DFT results

At the DFT-r2SCAN level, Pd3Pt2Cu4 [C2/m] shows a permittivity at 633 nm (ε1) of -12 and a permittivity at 633 nm (ε2) of 21.
According to DFT-r2SCAN, YMg2Ga9 [P4/mmm] has a volume of 18.2 Å³/atom.
According to r2SCAN+rVV10, AuGeTe3 [C2/m] has a band centre from the Fermi level (filled shells, Te 5s) of -11.59 eV, an electrons per atom (filled shells, Te 5p) of 4.2 and a band centre from the Fermi level (filled shells, Te 5p) of -3.16 eV.
According to r2SCAN with spin–orbit coupling, LiAg(BF4)2 [P-3m1] has a valence spin splitting of 0.00 meV, a valence spin splitting coefficient α of 0.00 eV Å, a conduction spin splitting of 0.00 meV and a conduction spin splitting coefficient α of 0.00 eV Å.